Relaxed structures from a DFT study of interstitial H near the interface of pseudomorphic Al0.25Ga0.75As on GaAs(001)

They can include metastable forms and reference structures, such as a clean host or a free molecule. Learned potentials proposed many of the starting structures, and made any amorphous part.

A periodic cell (Al12As96Ga84H, charge +1), relaxed in r2SCAN:
193
Lattice="11.3359 0 0 0 11.3359 0 0 0 34.0223" pbc="T T T"
As 1.416 1.417 0.691
As 7.084 1.417 0.692
As 4.254 4.255 0.692
As 9.923 4.255 0.692
As 1.416 7.085 0.692
As 7.084 7.085 0.692
As 4.255 9.924 0.691
As 9.922 9.923 0.692
Ga 2.839 0.005 2.103
Ga 8.505 0.004 2.105
Ga 0.003 2.837 2.105
Ga 5.671 2.838 2.105
Ga 2.837 5.672 2.105
Ga 8.505 5.672 2.104
Ga 0.002 8.505 2.105
Ga 5.67 8.506 2.105
As 4.256 1.422 3.524
As 9.923 1.421 3.523
As 1.42 4.255 3.523
As 7.088 4.256 3.522
As 4.255 7.089 3.523
As 9.922 7.088 3.523
As 1.421 9.925 3.519
As 7.088 9.924 3.523
Ga 0.008 0.005 4.929
Ga 5.675 0.007 4.932
Ga 2.84 2.842 4.931
Ga 8.508 2.841 4.93
Ga 0.003 5.671 4.932
Ga 5.674 5.675 4.931
Ga 2.838 8.511 4.928
Ga 8.505 8.506 4.931
As 1.423 1.424 6.35
As 1.421 7.095 6.346
As 4.257 9.925 6.35
As 9.928 9.924 6.346
As 7.093 1.425 6.351
As 4.258 4.26 6.351
As 9.922 4.257 6.354
As 7.09 7.09 6.354
Ga 2.845 0.012 7.755
Ga 8.52 0.011 7.751
Ga 0.006 2.839 7.759
Ga 5.681 2.848 7.758
Ga 2.844 5.687 7.751
Ga 8.506 5.673 7.765
Ga 5.672 8.509 7.759
Ga 11.334 8.501 7.757
As 4.262 1.429 9.177
As 9.927 1.424 9.187
As 1.418 4.276 9.165
As 7.092 4.259 9.19
As 4.257 7.095 9.187
As 9.922 7.089 9.189
As 1.422 9.925 9.168
As 7.109 9.921 9.165
Ga 5.715 0.02 10.559
Ga 8.513 2.843 10.599
Ga 2.853 2.882 10.559
Ga 0.001 5.67 10.598
Ga 5.676 5.68 10.599
Ga 2.818 8.506 10.579
Ga 8.503 8.504 10.598
Ga 0.003 11.321 10.579
As 7.098 1.425 12.023
As 1.397 1.474 11.971
As 4.259 4.266 12.023
As 9.925 4.254 12.028
As 1.426 7.083 12.02
As 7.087 7.092 12.029
As 4.307 9.9 11.971
As 9.917 9.929 12.02
Ga 3.138 0.306 13.144
Ga 8.504 0.005 13.446
Ga 5.706 2.873 13.432
Ga 2.838 5.671 13.446
Ga 8.494 5.661 13.442
Ga 11.264 8.431 13.398
Ga 0.001 2.855 13.467
Ga 5.687 8.504 13.467
H 2.113 10.608 14.264
As 9.917 1.42 14.867
As 4.302 1.47 14.896
As 1.418 4.265 14.87
As 7.094 4.26 14.88
As 4.252 7.085 14.867
As 9.892 7.06 14.884
As 7.099 9.92 14.87
As 1.192 9.693 15.094
Ga 8.497 2.829 16.3
Ga 2.811 2.851 16.299
Ga 5.662 5.664 16.296
Ga 11.324 5.653 16.302
Ga 8.487 8.491 16.305
Ga 5.683 11.314 16.296
Ga 11.249 0.033 16.379
Ga 2.865 8.415 16.384
As 1.416 1.413 17.717
As 7.075 1.41 17.712
As 4.246 4.246 17.712
As 9.911 4.242 17.716
As 7.072 7.075 17.716
As 4.249 9.921 17.717
As 1.395 7.039 17.755
As 9.876 9.901 17.754
Ga 5.66 2.827 19.135
Ga 11.327 2.829 19.142
Ga 8.493 5.66 19.138
Ga 5.662 8.493 19.142
Ga 2.827 11.329 19.145
Ga 2.829 5.636 19.163
Ga 11.325 8.492 19.159
Ga 8.469 11.331 19.163
As 7.079 4.24 20.549
As 4.242 1.414 20.552
As 9.907 1.412 20.553
As 1.409 4.228 20.567
As 4.241 7.079 20.553
As 9.903 7.075 20.559
As 1.413 9.91 20.555
As 7.066 9.906 20.568
Ga 2.828 2.819 21.991
Ga 8.494 2.829 21.982
Al 5.662 5.661 21.966
Al 11.327 5.659 21.972
Ga 2.828 8.494 21.985
Ga 8.492 8.493 21.989
Al 5.653 11.33 21.975
Al 11.327 11.33 21.968
As 1.404 1.401 23.39
As 7.073 1.407 23.384
As 4.25 4.249 23.384
As 9.915 4.248 23.388
As 1.405 7.074 23.385
As 7.072 7.072 23.388
As 4.245 9.916 23.39
As 9.916 9.917 23.385
Ga 5.663 2.83 24.808
Ga 11.329 2.828 24.809
Ga 2.829 5.662 24.807
Ga 8.495 5.662 24.81
Ga 5.661 8.496 24.809
Ga 11.33 8.497 24.808
Ga 2.825 11.328 24.813
Ga 8.496 11.331 24.807
As 4.244 1.414 26.22
As 9.911 1.413 26.221
As 1.413 4.245 26.22
As 7.081 4.244 26.222
As 4.243 7.081 26.221
As 9.912 7.082 26.22
As 1.411 9.91 26.224
As 7.081 9.913 26.22
Ga 2.83 2.831 27.644
Ga 8.498 2.83 27.645
Al 5.664 5.665 27.632
Al 11.332 5.665 27.631
Ga 2.83 8.498 27.645
Ga 8.498 8.499 27.644
Al 5.664 11.333 27.631
Al 11.331 11.333 27.633
As 1.41 1.41 29.05
As 9.92 4.253 29.05
As 7.077 7.079 29.05
As 4.252 9.921 29.05
As 7.077 1.41 29.05
As 4.252 4.253 29.05
As 1.409 7.077 29.051
As 9.919 9.92 29.051
Ga 2.832 -0.001 30.467
Ga 8.5 -0.001 30.468
Ga 5.666 2.833 30.468
Ga 11.334 2.833 30.468
Ga 2.832 5.667 30.468
Ga 8.5 5.667 30.467
Ga 5.666 8.501 30.468
Ga 11.334 8.501 30.468
As 4.249 1.418 31.884
As 9.917 1.417 31.884
As 1.417 4.25 31.884
As 7.085 4.25 31.884
As 4.249 7.085 31.884
As 9.917 7.085 31.885
As 1.417 9.918 31.884
As 7.085 9.918 31.884
Al 0.001 0.001 33.294
Al 5.669 0.002 33.293
Ga 2.835 2.836 33.3
Ga 8.503 2.835 33.301
Al 0.001 5.669 33.294
Al 5.669 5.67 33.294
Ga 2.834 8.504 33.301
Ga 8.502 8.504 33.301

A periodic cell (Al12As96Ga84H, charge +1), relaxed in r2SCAN:
193
Lattice="11.3359 0 0 0 11.3359 0 0 0 34.0223" pbc="T T T"
As 1.426 1.412 0.698
As 7.094 1.412 0.695
As 9.932 4.25 0.697
As 4.264 4.25 0.697
As 1.427 7.078 0.693
As 7.094 7.08 0.697
As 4.265 9.918 0.697
As 9.932 9.918 0.697
Ga 0.011 2.83 2.11
Ga 5.68 2.83 2.108
Ga 2.845 5.665 2.109
Ga 8.514 5.664 2.109
Ga 0.014 8.496 2.105
Ga 5.68 8.499 2.11
Ga 2.846 11.333 2.109
Ga 8.513 11.333 2.109
As 4.266 1.412 3.527
As 9.931 1.412 3.529
As 1.429 4.247 3.528
As 7.098 4.245 3.527
As 4.264 7.08 3.528
As 9.936 7.079 3.525
As 1.43 9.911 3.525
As 7.098 9.916 3.529
Ga 2.848 2.829 4.933
Ga 8.513 2.828 4.938
Ga 0.012 5.662 4.937
Ga 5.681 5.662 4.934
Ga 2.849 8.498 4.936
Ga 8.522 8.499 4.93
Ga 0.012 11.324 4.931
Ga 5.682 11.333 4.939
As 1.433 1.401 6.345
As 7.109 7.077 6.345
As 7.099 1.411 6.363
As 4.267 4.243 6.355
As 9.932 4.244 6.358
As 1.429 7.081 6.356
As 4.267 9.914 6.358
As 9.932 9.915 6.36
Ga 0.009 2.805 7.748
Ga 5.705 8.501 7.749
Ga 5.682 2.828 7.77
Ga 2.848 5.662 7.755
Ga 8.511 5.66 7.764
Ga 0.014 8.496 7.765
Ga 2.851 11.335 7.764
Ga 8.516 11.33 7.773
As 4.266 1.409 9.192
As 9.932 1.41 9.197
As 1.439 4.214 9.159
As 7.101 4.245 9.192
As 4.296 7.072 9.16
As 9.925 7.086 9.189
As 1.424 9.922 9.189
As 7.1 9.914 9.197
Ga 11.3 5.584 10.533
Ga 2.925 8.547 10.534
Ga 0.031 0.017 10.614
Ga 2.852 2.823 10.605
Ga 8.512 2.829 10.609
Ga 5.687 5.658 10.604
Ga 8.493 8.479 10.614
Ga 5.681 11.334 10.609
As 1.643 6.867 11.808
As 1.423 1.435 12.039
As 7.086 1.424 12.03
As 4.29 4.22 12.027
As 9.92 4.247 12.043
As 7.076 7.087 12.039
As 4.264 9.927 12.043
As 9.88 9.967 12.016
H 0.761 7.745 12.701
Ga 2.844 0.028 13.441
Ga 8.483 5.666 13.441
Ga 8.473 0.037 13.473
Ga 0.002 2.837 13.465
Ga 5.687 2.823 13.466
Ga 2.916 5.594 13.497
Ga 5.673 8.508 13.465
Ga 11.033 8.814 13.783
As 4.252 1.424 14.883
As 9.917 1.432 14.886
As 1.414 4.255 14.884
As 7.087 4.257 14.883
As 4.255 7.097 14.884
As 9.864 7.06 14.936
As 7.08 9.928 14.886
As 1.452 9.981 14.936
Ga 5.664 0.01 16.308
Ga 11.326 0.05 16.349
Ga 2.837 2.842 16.311
Ga 8.501 2.846 16.312
Ga 0.02 5.672 16.329
Ga 5.668 5.673 16.307
Ga 2.838 8.489 16.333
Ga 8.46 8.521 16.353
As 1.424 1.443 17.742
As 7.083 1.424 17.719
As 4.254 4.259 17.72
As 9.92 4.261 17.723
As 1.415 7.092 17.739
As 7.064 7.083 17.742
As 4.252 9.929 17.723
As 9.917 9.932 17.729
Ga 8.497 0.013 19.15
Ga 5.67 2.841 19.143
Ga 2.836 0.006 19.151
Ga 11.334 2.853 19.158
Ga 2.841 5.67 19.151
Ga 8.504 5.675 19.151
Ga 5.658 8.513 19.158
Ga 11.331 8.515 19.155
As 4.252 1.427 20.558
As 9.916 1.428 20.56
As 1.423 4.26 20.566
As 7.088 4.253 20.558
As 4.245 7.093 20.565
As 9.916 7.095 20.561
As 1.42 9.925 20.561
As 7.087 9.925 20.56
Al 0 0.009 21.973
Al 5.669 0.008 21.974
Ga 2.837 2.839 21.989
Ga 8.502 2.841 21.99
Al 0.002 5.678 21.976
Al 5.671 5.673 21.973
Ga 2.832 8.508 21.993
Ga 8.502 8.51 21.99
As 1.415 1.418 23.391
As 7.083 1.418 23.392
As 4.259 4.26 23.391
As 9.926 4.261 23.39
As 1.414 7.087 23.395
As 7.083 7.085 23.39
As 4.258 9.929 23.39
As 9.926 9.93 23.39
Ga 2.837 0.005 24.812
Ga 8.505 0.005 24.812
Ga 0.003 2.839 24.812
Ga 5.671 2.839 24.813
Ga 2.838 5.672 24.812
Ga 8.505 5.673 24.812
Ga 0.002 8.508 24.814
Ga 5.671 8.507 24.812
As 4.254 1.422 26.225
As 9.922 1.422 26.225
As 1.424 4.253 26.225
As 7.092 4.253 26.225
As 4.254 7.09 26.225
As 9.921 7.09 26.226
As 1.423 9.921 26.226
As 7.091 9.921 26.225
Al 0.005 0.003 27.636
Al 5.673 0.003 27.635
Ga 2.839 2.837 27.648
Ga 8.507 2.837 27.648
Al 0.005 5.671 27.636
Al 5.673 5.671 27.635
Ga 2.839 8.505 27.648
Ga 8.507 8.505 27.648
As 1.42 1.414 29.055
As 7.088 1.414 29.055
As 4.262 4.256 29.055
As 9.93 4.256 29.055
As 1.42 7.082 29.055
As 7.088 7.082 29.055
As 4.262 9.924 29.055
As 9.93 9.924 29.055
Ga 2.841 0.001 30.472
Ga 8.509 0.001 30.472
Ga 0.007 2.835 30.471
Ga 5.675 2.835 30.472
Ga 2.842 5.669 30.471
Ga 8.509 5.669 30.471
Ga 0.007 8.503 30.472
Ga 5.676 8.503 30.471
As 4.259 1.417 31.889
As 9.927 1.417 31.889
As 1.427 4.249 31.889
As 7.095 4.25 31.889
As 4.26 7.085 31.889
As 9.927 7.085 31.889
As 1.427 9.918 31.889
As 7.095 9.917 31.889
Al 0.01 -0.001 33.298
Ga 2.843 2.833 33.305
Ga 8.512 2.833 33.304
Al 0.009 5.666 33.297
Al 5.678 5.667 33.298
Ga 2.845 8.501 33.303
Ga 8.511 8.501 33.305
Al 5.677 11.335 33.298

A periodic cell (Al12As96Ga84H, charge +1), relaxed in r2SCAN:
193
Lattice="11.3359 0 0 0 11.3359 0 0 0 34.0223" pbc="T T T"
As 1.412 1.411 0.69
As 7.08 1.411 0.691
As 4.25 4.25 0.69
As 9.919 4.25 0.691
As 1.412 7.079 0.691
As 7.08 7.079 0.691
As 4.251 9.918 0.691
As 9.918 9.918 0.69
Ga 5.665 2.831 2.105
Ga 11.333 2.831 2.105
Ga 2.831 5.665 2.105
Ga 8.499 5.665 2.105
Ga 5.665 8.499 2.105
Ga 11.332 8.499 2.104
Ga 2.831 11.334 2.104
Ga 8.499 11.332 2.105
As 4.247 1.415 3.522
As 9.915 1.415 3.522
As 1.412 4.25 3.522
As 7.08 4.25 3.52
As 4.247 7.083 3.522
As 9.915 7.083 3.522
As 1.41 9.919 3.518
As 7.08 9.918 3.522
Ga 5.663 -0.001 4.932
Ga 2.83 2.833 4.932
Ga 8.496 2.833 4.929
Ga 5.664 5.666 4.931
Ga 11.331 5.667 4.932
Ga 2.827 8.503 4.926
Ga 8.497 8.5 4.932
Ga 11.331 11.335 4.931
As 7.079 1.419 6.349
As 9.911 4.251 6.349
As 1.41 7.089 6.347
As 4.241 9.92 6.347
As 1.411 1.417 6.35
As 4.246 4.252 6.351
As 7.078 7.084 6.351
As 9.913 9.919 6.35
Ga 2.829 0.002 7.759
Ga 8.495 0.002 7.756
Ga 5.664 2.836 7.761
Ga 11.328 2.835 7.756
Ga 2.829 5.675 7.753
Ga 8.494 5.667 7.761
Ga 5.655 8.501 7.753
Ga 11.328 8.501 7.759
As 4.244 1.42 9.181
As 9.909 1.421 9.178
As 1.408 4.262 9.168
As 7.077 4.253 9.185
As 4.245 7.085 9.183
As 9.91 7.086 9.181
As 1.411 9.919 9.179
As 7.068 9.922 9.168
Ga 5.665 0.004 10.587
Ga 11.328 0.002 10.577
Ga 8.494 2.836 10.593
Ga 2.831 2.858 10.571
Ga 5.66 5.67 10.596
Ga 11.326 5.665 10.587
Ga 2.827 8.504 10.587
Ga 8.472 8.499 10.571
As 1.402 1.449 11.982
As 7.075 1.419 12.014
As 4.244 4.254 12.02
As 9.911 4.255 12.014
As 1.417 7.078 12.012
As 7.076 7.086 12.02
As 4.252 9.914 12.012
As 9.881 9.928 11.982
Ga 8.488 0.006 13.427
Ga 2.878 0.079 13.356
Ga 5.665 2.835 13.432
Ga 11.325 2.841 13.427
Ga 2.809 5.646 13.436
Ga 8.495 5.666 13.432
Ga 5.683 8.521 13.437
Ga 11.251 8.453 13.357
As 1.197 10.133 14.63
As 9.884 1.446 14.848
As 4.296 7.034 14.839
As 4.256 1.418 14.866
As 1.417 4.229 14.861
As 7.091 4.239 14.853
As 9.912 7.074 14.866
As 7.101 9.913 14.862
H 2.075 9.261 15.534
Ga 11.259 0.071 16.316
Ga 2.838 2.827 16.29
Ga 8.489 2.841 16.291
Ga 5.703 5.627 16.294
Ga 11.332 5.636 16.262
Ga 8.503 8.492 16.29
Ga 5.693 11.333 16.263
Ga 3.144 8.184 16.608
As 1.425 1.407 17.706
As 7.088 1.404 17.706
As 4.261 4.234 17.708
As 9.925 4.242 17.706
As 7.095 7.069 17.709
As 9.923 9.905 17.706
As 1.388 7.016 17.759
As 4.313 9.941 17.758
Ga 0.003 2.821 19.131
Ga 5.676 2.817 19.133
Ga 8.512 5.654 19.133
Ga 8.509 11.327 19.131
Ga 2.85 5.612 19.173
Ga 0.002 8.51 19.153
Ga 5.717 8.48 19.174
Ga 2.82 11.327 19.153
As 4.255 1.406 20.548
As 9.921 1.408 20.546
As 7.094 4.236 20.544
As 9.923 7.075 20.548
As 1.418 4.216 20.568
As 4.258 7.072 20.554
As 1.426 9.903 20.563
As 7.114 9.912 20.568
Ga 2.843 2.811 21.993
Ga 8.506 2.823 21.978
Al 0.005 5.657 21.968
Al 5.679 5.651 21.967
Ga 2.845 8.485 21.99
Ga 8.519 8.487 21.993
Al 0.001 11.329 21.969
Al 5.673 11.325 21.968
As 1.416 1.396 23.389
As 7.086 1.403 23.382
As 4.263 4.242 23.384
As 9.927 4.244 23.382
As 1.417 7.067 23.385
As 7.087 7.067 23.384
As 4.262 9.912 23.385
As 9.933 9.914 23.389
Ga 0.003 2.824 24.808
Ga 5.674 2.822 24.808
Ga 2.84 5.655 24.808
Ga 8.507 5.655 24.808
Ga 0.008 8.491 24.811
Ga 5.675 8.489 24.808
Ga 2.839 11.322 24.811
Ga 8.505 11.326 24.808
As 4.253 1.408 26.219
As 9.92 1.409 26.219
As 1.422 4.239 26.219
As 7.09 4.239 26.22
As 4.253 7.076 26.219
As 9.921 7.076 26.219
As 1.424 9.906 26.223
As 7.09 9.907 26.219
Ga 2.837 2.824 27.644
Ga 8.505 2.825 27.645
Al 0.003 5.659 27.631
Al 5.671 5.658 27.631
Ga 2.838 8.491 27.646
Ga 8.505 8.492 27.644
Al 0.003 11.327 27.631
Al 5.671 11.326 27.631
As 1.414 1.405 29.049
As 7.082 1.405 29.049
As 4.257 4.247 29.049
As 9.925 4.248 29.049
As 1.414 7.072 29.049
As 7.082 7.073 29.049
As 4.257 9.915 29.049
As 9.925 9.915 29.049
Ga 0.001 2.827 30.468
Ga 5.669 2.827 30.468
Ga 2.835 5.66 30.468
Ga 8.503 5.661 30.468
Ga 0.001 8.495 30.468
Ga 5.669 8.494 30.468
Ga 2.835 11.328 30.468
Ga 8.503 11.328 30.468
As 4.249 1.412 31.883
As 9.917 1.412 31.883
As 1.417 4.244 31.883
As 7.085 4.244 31.883
As 4.25 7.08 31.883
As 9.917 7.08 31.883
As 1.417 9.912 31.883
As 7.085 9.912 31.883
Ga 2.833 2.829 33.301
Ga 8.501 2.829 33.301
Al -0.001 5.663 33.294
Al 5.667 5.663 33.294
Ga 2.833 8.496 33.301
Ga 8.501 8.497 33.301
Al -0.001 11.331 33.294
Al 5.667 11.331 33.294

A periodic cell (Al12As96Ga84H, net moment 1 μB), relaxed in r2SCAN:
193
Lattice="11.3359 0 0 0 11.3359 0 0 0 34.0223" pbc="T T T"
As 1.407 1.411 0.693
As 7.076 1.41 0.692
As 4.246 4.25 0.693
As 9.915 4.249 0.694
As 1.407 7.077 0.691
As 7.075 7.079 0.694
As 4.247 9.917 0.693
As 9.913 9.917 0.691
Ga 5.658 2.827 2.108
Ga 11.326 2.827 2.112
Ga 2.824 5.66 2.11
Ga 8.492 5.661 2.11
Ga 5.658 8.495 2.112
Ga 11.323 8.492 2.105
Ga 2.824 11.329 2.11
Ga 8.492 11.328 2.11
As 4.242 1.409 3.523
As 9.908 1.407 3.525
As 1.407 4.243 3.527
As 7.073 4.243 3.522
As 4.239 7.076 3.525
As 9.909 7.076 3.525
As 1.402 9.907 3.516
As 7.074 9.912 3.526
Ga 2.823 2.823 4.939
Ga 8.487 2.823 4.936
Ga 5.654 5.655 4.937
Ga 11.322 5.657 4.941
Ga 2.813 8.491 4.933
Ga 8.488 8.491 4.94
Ga 5.655 11.328 4.94
Ga 11.322 11.318 4.934
As 1.406 1.394 6.344
As 4.225 9.91 6.344
As 7.071 1.409 6.356
As 4.24 4.239 6.356
As 9.903 4.236 6.351
As 1.403 7.073 6.356
As 7.068 7.072 6.351
As 9.904 9.907 6.356
Ga 11.32 2.803 7.75
Ga 5.634 8.488 7.75
Ga 5.654 2.822 7.776
Ga 2.819 5.653 7.769
Ga 8.483 5.651 7.765
Ga 11.317 8.486 7.771
Ga 2.82 11.324 7.773
Ga 8.485 11.324 7.769
As 4.236 1.405 9.193
As 9.907 1.402 9.185
As 1.406 4.207 9.159
As 7.071 4.239 9.193
As 4.233 7.076 9.185
As 9.896 7.065 9.181
As 1.4 9.905 9.186
As 7.038 9.91 9.159
Ga 2.817 2.819 10.61
Ga 8.491 2.817 10.604
Ga 11.316 5.608 10.558
Ga 5.648 5.66 10.604
Ga 2.811 8.488 10.603
Ga 8.439 8.485 10.558
Ga 5.65 11.322 10.609
Ga 11.319 11.315 10.603
As 1.401 1.4 12.032
As 7.075 1.408 12.026
As 4.239 4.245 12.026
As 9.905 4.234 12.022
As 1.401 7.005 11.959
As 7.065 7.074 12.022
As 4.231 9.906 12.032
As 9.836 9.906 11.959
Ga 11.16 8.33 13.24
Ga 2.915 0.084 13.443
Ga 11.328 2.827 13.448
Ga 5.695 2.865 13.441
Ga 2.815 5.655 13.445
Ga 8.482 5.651 13.439
Ga 5.658 8.497 13.448
Ga 8.486 11.321 13.445
H 0.804 9.307 14.149
As 9.912 1.409 14.864
As 4.307 1.478 14.876
As 1.411 4.242 14.869
As 7.091 4.26 14.879
As 4.238 7.083 14.864
As 9.881 7.052 14.865
As 7.073 9.916 14.869
As 1.759 10.264 15.233
Ga 5.68 0.015 16.296
Ga 2.845 2.85 16.299
Ga 8.51 2.841 16.292
Ga 0.004 5.672 16.277
Ga 5.67 5.68 16.288
Ga 8.502 8.51 16.281
Ga 11.318 0.093 16.382
Ga 2.923 8.488 16.386
As 7.097 1.426 17.716
As 4.259 4.271 17.715
As 9.93 4.266 17.711
As 1.416 7.088 17.712
As 7.092 7.097 17.711
As 9.921 9.925 17.712
As 1.426 1.483 17.768
As 4.315 9.937 17.767
Ga 2.845 0.017 19.137
Ga 8.515 0.013 19.139
Ga 5.676 2.847 19.13
Ga 2.843 5.685 19.138
Ga 8.508 5.68 19.123
Ga 0.007 8.513 19.132
Ga 0.014 2.893 19.17
Ga 5.72 8.521 19.169
As 7.095 4.262 20.548
As 9.923 7.098 20.549
As 1.427 9.929 20.549
As 4.26 1.435 20.556
As 9.929 1.44 20.554
As 1.436 4.289 20.584
As 4.265 7.104 20.554
As 7.121 9.937 20.583
Al 0.009 0.014 21.961
Al 5.677 0.016 21.97
Ga 2.846 2.848 21.983
Ga 8.507 2.846 21.975
Al 0.005 5.696 21.978
Al 5.676 5.679 21.962
Ga 2.843 8.515 21.974
Ga 8.526 8.512 21.991
As 1.421 1.424 23.385
As 7.088 1.428 23.39
As 4.266 4.268 23.39
As 9.928 4.268 23.386
As 1.422 7.103 23.394
As 7.089 7.091 23.385
As 4.262 9.936 23.385
As 9.941 9.938 23.394
Ga 2.839 0.01 24.805
Ga 8.508 0.01 24.804
Ga 0.004 2.844 24.802
Ga 5.674 2.845 24.809
Ga 2.839 5.679 24.804
Ga 8.506 5.677 24.806
Ga 0.011 8.518 24.815
Ga 5.673 8.511 24.802
As 4.254 1.427 26.223
As 9.922 1.428 26.222
As 1.422 4.258 26.22
As 7.091 4.259 26.225
As 4.255 7.096 26.222
As 9.922 7.096 26.222
As 1.427 9.931 26.23
As 7.091 9.926 26.22
Al 0.001 0.008 27.634
Al 5.67 0.005 27.63
Ga 2.835 2.84 27.642
Ga 8.504 2.84 27.643
Al 0.001 5.674 27.63
Al 5.669 5.675 27.632
Ga 2.838 8.508 27.645
Ga 8.503 8.508 27.642
As 1.414 1.419 29.053
As 7.082 1.417 29.051
As 4.255 4.26 29.051
As 9.924 4.26 29.052
As 1.414 7.085 29.051
As 7.082 7.086 29.052
As 4.257 9.928 29.053
As 9.923 9.928 29.051
Ga 2.832 0.002 30.469
Ga 8.499 0.002 30.469
Ga 5.666 2.836 30.469
Ga 11.334 2.836 30.469
Ga 2.832 5.67 30.469
Ga 8.499 5.67 30.468
Ga 5.666 8.504 30.469
Ga 11.333 8.503 30.468
As 4.247 1.419 31.886
As 9.915 1.418 31.886
As 1.415 4.25 31.886
As 7.083 4.251 31.886
As 4.247 7.086 31.886
As 9.915 7.086 31.886
As 1.415 9.918 31.886
As 7.082 9.919 31.886
Ga 2.828 2.831 33.304
Ga 8.496 2.831 33.304
Al 5.662 5.666 33.297
Al 11.329 5.664 33.296
Ga 2.828 8.499 33.304
Ga 8.495 8.499 33.303
Al 5.662 11.333 33.296
Al 11.33 11.333 33.297
